DFT results

Calculations on Cu₂In (Cmcm, No. 63) ((001) biaxial strain, ε_∥ = +1.5%, ε_⊥ = 0) with PBEsol (remark: without LO-TO splitting) yield a highest-frequency Γ mode without LO–TO splitting of 215 cm^-1.
Calculations on NbAuIn₂ (P4/mmm, No. 123) (in the NbCuIn₂ lattice) with PBEsol yield a density of states within about 0.2 eV of the Fermi energy of 0.353 states/eV per atom, a Fermi-surface average of v_F of 4.741 10⁵ m/s, a ħω_p (directional average) of 4.396 eV, a Drude plasma frequency for light polarized in the basal plane of 4.385 eV, an intraband plasma frequency ω_p (E ∥ c) of 4.418 eV and a ρ_0λ averaged over transport directions of 19.47 10⁻¹⁶ Ω m².